{"formula": "Al3As2Sb", "sg": "No. 186", "xc": "GGA-PBEsol", "transverse speed of sound in a polycrystal [km/s]": 2.940, "elastic Debye temperature [K]": 334.0}
{"formula": "As5In7Sb3Ti", "sg": "No. 8", "case": "middle dopant–dopant configuration", "xc": "HISS", "remark": "doubtful: it includes the strain energy of another functional's geometry", "interaction energy of the pair (negative for attraction) [eV]": 0.149}
{"formula": "MnRh2Ga", "sg": "Fm-3m", "xc": "HISS", "density of states within about 0.2 eV of the Fermi level [states/eV per atom]": 0.193, "spin polarisation near the Fermi level [%]": -25.16, "largest spin moment on one atom [μB]": 4.277}
{"formula": "Hg3Te4Zn", "sg": "No. 38", "xc": "r²SCAN", "calculated gap between filled and empty levels [eV]": 0.000}
{"formula": "CuF4Sr", "sg": "No. 140", "case": "S(F) defect, 1 out of 16", "xc": "r²SCAN", "net spin moment of the cell [μB]": 3, "largest spin moment on one atom [μB]": 0.934}
{"formula": "Ni2Si4TiV", "sg": "No. 139", "xc": "r²SCAN", "calculated band gap [eV]": 0.00}
{"formula": "AlIn5P4Sb2", "sg": "No. 1", "xc": "r²SCAN+D3(BJ)-ATM", "calculated gap between filled and empty levels [eV]": 0.196}
{"formula": "Al3Ba2Ga4Mg", "sg": "No. 115", "case": "V(Ba)[0] defect, 30-atom host supercell", "xc": "GGA-PBEsol", "density of states within about 0.4 eV of the Fermi level [states/eV per atom]": 0.364}